compound  space group  system  theory  remark  calculated band gap [eV]
half-Heusler SnPdHf  F-43m, no. 216  -1.2% isotropic strain within the (111) plane  GLLB-SC  -  0.30
AlTi4SiN2  P-6m2, no. 187  -  r2SCAN  -  0.00
RbPbSbCl6  P312  -  HSE06  doubtful: a reported test of magnetic order or of stability may not show what is said of it  3.76
GaTaSeCl4  C2, no. 5  uniaxial [100] strain of -3%  M05-2X  -  4.74
ordered Ge0.2Si0.8C  I-4m2, no. 119  -  BLYP  -  1.70
ZnHg2MgTe4  P3m1, no. 156  strained +2.25% in shear between [11-20] and [0001]  RS-DDH  -  0.75
CoAsO4  C2/m, no. 12  +1.2% isotropic strain within the (100) plane  HSE06+D3(BJ)  -  4.17
Zn2Ag2Cu2Y  Imm2, no. 44  -  HSE06  -  0.00
ordered In0.5Al0.5Sb  P-4m2, no. 115  +0.8% isotropic strain within the (001) plane  LAK  -  0.70
Al3GaNAs3  P3m1, no. 156  -  HSE06  -  0.15
AuCaSr2  Amm2, no. 38  -  PBEsol  -  0.00
AuPd3Fe2  P4/mmm, no. 123  -  r2SCAN+rVV10  -  0.00
ordered ZnS0.75Te0.25  Cm, no. 8  -  N12  -  1.15
Mg2PAt  I-42d  -  N12-SX  -  2.60
MgCa2AsSb  Cmc2_1, no. 36  pressure: 4 GPa  LDA  -  0.83
LaAu4Zn  F-43m  -  HSE06  -  0.00